Computed values

Ta₃Te₂Se₄ (space group Cm) / r²SCAN+D3(BJ) / density of states within about 0.4 eV of the Fermi level: 0.352 states/eV per atom / shear modulus (Hill average): 25.58 GPa / Young's modulus (Hill average): 62.69 GPa / energy of mixing from TaTe2 and TaSe2 in the C2/m structure: 9.741 meV/atom / Poisson's ratio (Hill average): 0.225
Ti₄MoRu₃ (space group P4/mmm), neutral Mo vacancy defect, simulation box of 32 atoms / HSE06 / density of states within about 0.4 eV of the Fermi level: 0.385 states/eV per atom
MgPd2Zn (space group I4/mmm) / r2SCAN / density of states within about 0.4 eV of the Fermi level: 0.254 states/eV per atom
Ag2CuAl2 (space group R3m), Ni substituting for Cu, 1 in 7 / HSE06 / density of states within about 0.4 eV of the Fermi level: 0.261 states/eV per atom
YSc₇ (space group Fm-3m), neutral O interstitial, simulation box of 32 atoms / HISS / density of states within about 0.4 eV of the Fermi level: 1.256 states/eV per atom
Zr3N2S (space group P63/mmc), neutral S vacancy, 48-atom cell / HSE06 / density of states within about 0.4 eV of the Fermi level: 0.276 states/eV per atom
Sn3TeSe3 (space group P21/m) / r²SCAN+rVV10+SOC / density of states within about 0.4 eV of the Fermi level: 0.351 states/eV per atom
Cu₂PdGeSe₄ (space group I-42m) / HSE06 / density of states within about 0.4 eV of the Fermi level: 0.266 states/eV per atom
Sc₃O (space group P6₃/mcm) / SCAN / density of states within about 0.4 eV of the Fermi level: 1.018 states/eV per atom
CaCr₂B₆ (space group Immm) / v2-sregTM / density of states within about 0.4 eV of the Fermi level: 0.436 states/eV per atom
MgPd₅Ga₂ (space group I4/mmm), neutral Mg-on-Ga antisite, simulation box of 32 atoms / r²SCAN+SOC / density of states within about 0.4 eV of the Fermi level: 0.266 states/eV per atom
NiTa₂Se₆, 2D sheet / r²SCAN+SOC / density of states within about 0.4 eV of the Fermi level: 0.184 states/eV per atom